First-principles data

At the RPBE//rev-vdW-DF2 level, CH3 on ethylbenzene-modified Mo(321) (1.2 ethylbenzene molecules nm⁻²) (1.67 nm² cell, PhEt: ethylbenzene) (remark: the same calculation in rev-vdW-DF2 missed its lab check on clean surfaces; the clean surface's cell may differ in width) shows a change in adsorption energy from the clean surface (positive if weaker) of 0.04 eV.